formula  space group  case  functional  remark  result
hydroxyl-covered (0001) face of alpha-Al2O3 bearing 15.3 bridged OH groups per square nanometre  -  I atom (bonded to In; accepting 2 H bonds from O; one of 3 alike) of intact adsorbed InI3, θ = 0.73 nm⁻²  PBEsol ΔSCF on r²SCAN+rVV10 geometries  not checked against measurements  chemical shift ΔEb of the iodine 3d5/2 binding energy relative to iodine bonded to indium in InI3 vapour -3.02 eV
Co(acac) adsorbed on Co/Si-terminated CoSi2(110)  -  acac: acetylacetonate  optB88-vdW//rev-vdW-DF2  the same calculation in rev-vdW-DF2 missed its lab check  ΔE_form (ref. Co(s), CH4(g), H2O(g), H2(g)) 3.05 eV
ordered Hf0.5Zr0.5O2  Pc  Ag dopant on a Hf site, spin magnetic moments of 0 and 1 μB in charge states -1 and -2, respectively  DD-r²SCAN  the host also self-traps holes; such values missed their lab check  photoluminescence linewidth at 0 K for recombination of a valence-band hole with the defect in charge state -2 0.51 eV
H-terminated Ge(111) (one H per surface Ge atom)  -  etch step (*Ge)SiH2F + HF(g) + H2O(g) → *GeH + H2O(g) + SiH2F2(g) (HF breaking the last Si-Ge back bond, with H2O as the proton's relay), 1.25 nm² supercell  rev-vdW-DF2//r²SCAN+rVV10  not checked against measurements  E_coads (both molecules before reaction, negative when bound) -0.71 eV; reaction energy ΔEr (free reactants → free products) -1.03 eV; reaction energy from separated reactants to adsorbed products -1.41 eV; energy required to desorb both gaseous products 0.38 eV
adsorbed SiH2Cl on tetragonal WSi2(112) (Si termination, 14.5 F/nm² preadsorbed)  -  1.24 nm² surface supercell  rev-vdW-DF2  the surface itself rearranges; the layer rearranges into a lower form than its reference; the layer has a lower arrangement that the search missed; may include a further rebuilding of the surface  shortest Si_ads–Si_surf distance 2.44 angstrom; maximum Si–H bond distance in the adsorbate 1.49 angstrom; intra-adsorbate Si–Cl bond length 2.06 angstrom
glassy Ga2O3  -  one Kr atom, guest stationary in the most stable position of one cell, its centre 2.58 Å from the nearest atom of the empty glass, nearest guest–host pair Kr–O at 2.89 Å  r²SCAN+rVV10  a learned potential made the glass  net atomic charge on Kr (Bader) 0.00 e; maximum displacement magnitude among the glass matrix atoms 0.32 angstrom; deformation energy of the glass 0.20 eV
SiH4* → SiH3* + H*, Co/Si-terminated CoSi(100), 2.6 acac nm⁻² precoverage  -  1.56 nm² cell, acac: acetylacetonate  r²SCAN+rVV10//rev-vdW-DF2  the same calculation in rev-vdW-DF2 missed its lab check on clean surfaces' barriers; the barrier may be too high, as the path starts above the reactants' lowest state; the slab's lower magnetic state isn't used  transition-state energy relative to the adsorbed reactant 0.44 eV; transition-state energy relative to the separately adsorbed products 0.28 eV
Al (aluminium)  Fm-3m  migration of the Br interstitial, at 1 bar Br2, assuming a dilute solution and no compound formation  RPBE + harmonic transition-state theory on rescaled r²SCAN geometries and vibrations  not checked against measurements; the small cell strains the interstitial, raising its energy; the small cell strains the saddle, raising its energy; the barrier differs much at the rougher settings that chose the path  log10 permeability in atoms/(m·s) at 100 °C -47.0; log10 permeability in atoms/(m·s) at 400 °C -18.0; log10 permeability in atoms/(m·s) at 800 °C -4.5
bare W(110) surface  -  O atom (in C5H13O2Si; bonded to C and Si, and to W of the surface; one of 2 alike) of reacted Si(nPr)(OMe)3 (split into C5H13O2Si (on W) and CH3O (on W)), θ = 0.67 nm⁻²  r²SCAN+rVV10  other products may be lower  oxygen–carbon bond length 1.43 angstrom; oxygen–silicon bond length 1.74 angstrom; oxygen–tungsten bond distance to the surface 2.18 angstrom; Δz above the uppermost heavy atom of the adsorbate-free surface 2.3 angstrom
one H2 molecule on free-standing monolayer 1H-MoS2 with a vacancy of one Mo and all its six S neighbours  -  -  RPBE-D3(0) on r²SCAN+rVV10 geometries  r2SCAN+rVV10 missed its lab check on the few such cases measured; the empty opening is metastable; one such state, which may not be the lowest  ΔE_diss for dissociative adsorption, negative if exothermic from the free gas -2.15 eV
SiH3N(CH3)2 adsorbed on Si-terminated IrSi(011) (axes b < a < c) precovered with 2.5 CH2CHCH2 per nm²  -  1.57 nm² surface supercell  optB88-vdW//rev-vdW-DF2  the same calculation in rev-vdW-DF2 missed its lab check on clean surfaces; the layer rearranges into a higher form than its reference, and a lower one may exist; it may split as it lands; a pose with a barely broken bond is lower; an adsorbed state may be short-lived  change in adsorbate binding energy from the clean surface (positive = weakened, negative = strengthened) 1.01 eV
RhSi  Pnma  free-standing 0.77 nm thick (010) film, 5 atomic layers  r2SCAN meta-GGA  magnetic here, unlike the bulk, perhaps spuriously; functionals differ widely on its moments  density of states at the Fermi level 0.367 states/(eV atom)
substitutional Al on the W site next to Se vacancy in freestanding 2H-WSe2 monolayer  -  -  dielectric-dependent range-separated hybrid r²SCAN  -  most positive stable charge state 1 e; most negative stable charge state -2 e
hexagonal lanthanum(III) oxide  -  complex formed by the H interstitial and a Zr dopant on a La site, charge +2, C1 symmetry, local vibrational mode: the highest of 3 found about its light atoms, mainly a stretch of O-H  r2SCAN meta-GGA  the structure may be metastable in r2SCAN; further local modes may be missing; rough, as the stretch pulls hard on its neighbours  harmonic wavenumber 3176 1/cm; harmonic LVM frequency ω after D-for-H substitution at the defect 2318 1/cm; ¹⁸O-labelled mode wavenumber in the harmonic approximation (label replacing one ¹⁶O at 0.99 Å from the H of the defect) 3164 1/cm
gas-phase loss of an Cl atom from YCl3(py), giving YCl2(py)  -  py: pyridine  ωB97M-V//ωB97X-D3(BJ)  not checked against measurements  BDE at 0 K 5.23 eV
a free-standing (001) film of 10 cation layers cut from rutile (P42/mnm) TiO2  -  2×2 cell, with 4 × (O replaced by 2 F) on each face per 84 Å² cell  r²SCAN+rVV10  not checked against measurements  cation layer 1–2 spacing (surface layer = 1, avg. of both sides) 1.280 angstrom; cation layer 2–3 spacing (surface layer = 1, avg. of both sides) 1.652 angstrom; cation layer 3–4 spacing (surface layer = 1, avg. of both sides) 1.331 angstrom; cation layer 4–5 spacing (surface layer = 1, avg. of both sides) 1.617 angstrom; cation layer 5–6 spacing (surface layer = 1, avg. of both sides) 1.341 angstrom
Ga on Ta's site in amorphous Ta50N32O18  -  mean over sites  r2SCAN meta-GGA  not checked against measurements; a learned potential made the glass; other atoms move most in some hops; some hops don't start from their lowest state; some hops end in hardly any well; sites were chosen for an easy hop of the host's atom  vacancy-mediated migration barrier into an adjacent Ta vacancy 0.78 eV
H-terminated Si(110) (apart from the reaction site)  -  band of the bend of SiH bonded to three Si (4 modes per cell) beside the reacting site before the step Si2H6(g) → SiH3* + SiH3* (at two bonded surface atoms (bare Ge and bare Ge)), 1.3 nm² supercell  r²SCAN+rVV10  not checked against measurements  out-of-plane IR intensity per cell 2.3 km/mol
V_In near the interface of Al2O3 with cation-terminated In0.5Ga0.5As(001)  -  9.3 Å into the In0.5Ga0.5As from interface 2, the lower cation-terminated (001) face of In0.5Ga0.5As against Al2O3, at a site bonded to 4 As, Fermi level at the VBM of In0.5Ga0.5As, against tetragonal In  HSE06 hybrid DFT  one site in one model; the defect moves or rebonds away from this site; not converged with the cell's size; a hybrid's energy for a metal is a doubtful reference; not checked against measurements  defect formation energy in charge state 0 3.64 eV
gaseous GeCl3(hfac)  -  name: trichloro(hexafluoroacetylacetonato)germane  ωB97X-D3(BJ)  -  smallest angle between Ge–Cl and Ge–O bonds at the same Ge atom 75 °; θ_max(Cl–Ge–O) 172 °; O–Ge–O valence angle 69 °
TaP (tantalum monophosphide)  I41md  unsupported (001) film with a thickness of 1.14 nm, made, thickness: 8 atomic layers, termination: asymmetric (Ta on top), top-side adsorbate: ordered N at 9 atoms/nm², temperature: 300 K, transport axis: in-plane <100> with the lower conductance  RPBE on rescaled r²SCAN geometries  not checked against measurements; for the clean film: functionals differ widely on its moments  fraction of the adsorbate-free film's ballistic conductance along the same lattice direction 0.827
Si0.5Ge0.5(100)-(2×1):Cl with one Cl per dimer atom  -  Si atom (in H8NSi3; bonded to 3 H and N; one of 2 alike) of reacted trisilylamine (split into ClH8NSi3 (with Cl from the slab, with no bond to the surface) and H (on Ge)), θ = 0.82 nm⁻²  r²SCAN+rVV10  one random arrangement of the alloy; other products may be lower  silicon–hydrogen bond length 1.48 angstrom; silicon–nitrogen bond length 1.74 angstrom; Δz above the uppermost heavy atom of the adsorbate-free surface 2.7 angstrom
low quartz (silicon dioxide)  -  complex formed by a Zr dopant on a Si site and a Zr dopant on a Si site, charge -1, spin 1/2, about C1 symmetry, nucleus: O with 2 Zr at 1.93 to 1.98 Å, 1.98 Å from the atom with the most spin  HSE06 hybrid DFT  a lower, rearranged state exists; the sign means little, as η is near 1  ¹⁷O quadrupolar coupling constant CQ -1.32 MHz; EFG asymmetry (Vxx − Vyy)/Vzz 0.90
amorphous phase of In-Ga-Zn-O with 2:1:2 cation stoichiometry  -  In atom (bonded to 5 O at 2.04 to 2.19 Å), non-defective cell, melt-quench realization 7  r2SCAN meta-GGA  such values missed their lab check, which had only other elements; a learned potential made the glass  ¹¹⁵In quadrupolar coupling constant C_Q 187 MHz; electric-field-gradient (EFG) asymmetry η 0.89
oxidation of the Zn–S bond in the ZnS cluster model Zn(OH)(H2O)2-SH by H2O2 in aqueous solution  -  with 3 more explicit water molecules and 1 mol dm⁻³ etchant, oxidation in more than one step, not the most favourable route found  ωB97M-V/SMD//B3LYP-D4  this method missed its lab check; probably too high, as this functional overestimates saddles with a long O-O bond; the metal has fewer neighbors than in many solids, so may react far more easily than its film; the metal may hold too few waters; ωB97M-V's barriers on metals are below measured ones  activation free energy at 25 °C (largest rise from the reactants or any earlier minimum) 128.7 kJ/mol
gas-phase dissociation WCl5(py)⁻ → WCl4(py) + Cl⁻  -  py: pyridine  ωB97M-V//ωB97X-D3(BJ)  not checked against measurements  reaction energy for dissociation at 0 K 2.37 eV
a parallel bilayer of GaSe-type AlS on HfS2 in AbC CaaC stacking  -  sites lettered from the bottom, anions in capitals, strained to a common lattice  DFT-LDA  not checked against measurements  energy relative to AbC AbbA stacking 59.44 meV per unit cell; vertical distance between the nearest atomic planes of adjacent layers 3.520 angstrom; potential step (top vacuum minus bottom vacuum) 173.7 mV
MgO  Fm-3m  Ga on Mg's site next to N on O's site, charge -1, spin 1/2, about C4v symmetry, nucleus: N with 1 Ga at 1.90 Å and 5 Mg at 2.08 to 2.10 Å, part of the defect, 1.9 Å from the atom with the most spin  HSE06 hybrid DFT  this charge is never the stable one  a_iso(¹⁴N) 27.5 MHz; dipolar hyperfine coupling T of ¹⁴N (A∥ = A_iso + 2T) 3.53 MHz; ¹⁴N nuclear quadrupole coupling constant 1.46 MHz; EFG asymmetry (Vxx − Vyy)/Vzz 0.00; N↑ − N↓ in the atom's Voronoi cell 0.066 electrons; l = 0 projected spin population in the atom's PAW sphere 0.010 electrons
an O vacancy near the interface of HfSiO4 on Si(001)  -  4.0 Å into the amorphous HfSiO4 from interface 1, the upper (001) face of Si against HfSiO4, at a site bonded to 2 Hf + 1 Si, Fermi level at the VBM of Si, against O2 molecules  HISS  one site in one model; includes a wider rearrangement of the stack; a nearby site is lower; a lower state of another sort isn't counted; the defect moves or rebonds away from this site; not converged with the cell's size; a lower structure may be missing; not checked against measurements  defect formation energy in charge state +2 4.16 eV
amorphous phase of In-Ga-Zn-O with 4:2:3 cation stoichiometry  -  In atom (neighbours O at 2.09, 2.11, 2.13 and 2.14 Å; nearest metal Zn at 3.11 Å; 2.34 Å from the defect) at an O vacancy (charge +2; the missing O was bonded to 1 In, 1 Ga and 1 Zn; nearest metals In at 2.3 Å, Zn at 2.7 Å, Zn at 2.7 Å, Ga at 3.2 Å and Ga at 3.4 Å)  LAK on r²SCAN geometries  such values missed their lab check, which had only other elements; a learned potential made the glass; includes a lasting rearrangement of the glass; the sign means little, as η is near 1  ¹¹⁵In quadrupolar coupling constant C_Q 202 MHz; electric-field-gradient (EFG) asymmetry η 0.94
baddeleyite-type hafnium dioxide  -  Tc dopant on a Hf site, charge -2, spin 1/2, about C1 symmetry, nucleus: Tc with 6 O at 2.07 to 2.33 Å, part of the defect and with the most spin  PBEsol on HSE06 geometries  -  N↑ − N↓ in the atom's Voronoi cell 0.858 electrons
surface reaction ZrBr4* + AlCl3* → AlBrCl3* + ZrBr3* on an Al-terminated (110) slab of D0_23 ZrAl3  -  -  harmonic transition-state theory on optB88-vdW//rev-vdW-DF2  the same calculation in rev-vdW-DF2 missed its lab check on barriers; a lower path, on which other bonds change too, may exist; a reactant or product has no intact minimum  log10 k_fwd (s⁻¹ per site, unit coverages) at 200 °C -11.0; log10 k_fwd (s⁻¹ per site, unit coverages) at 300 °C -6.8; log10 k_fwd (s⁻¹ per site, unit coverages) at 400 °C -3.9